DFT results

formula & space group & theory & density of electronic states g(E) within roughly 0.4 eV on either side of the Fermi level [states/eV per atom] \\
\hline
HfSnS4 & C2/m & rev-vdW-DF2 & 0.154 \\